We ran PBEsol+SOC on Fe6GeZn [P4/mmm] and found that its magnetic moment per atom is 1.8 μB per atom.
We ran r2SCAN on FePt2Ni [P4/mmm] (+1% biaxial strain in the (001) plane, other dimensions held) and found that its magnetic moment per atom is 1.3 μB per atom.
We ran MS-PBEl on Ag2CuRu [I-4m2] and found that its magnetic moment per atom is 0.5 μB per atom.
When Mn5Hg3S8 [P3m1] is calculated with EV93 (remark: not the ground state), the magnetic moment per atom is 1.6 μB per atom.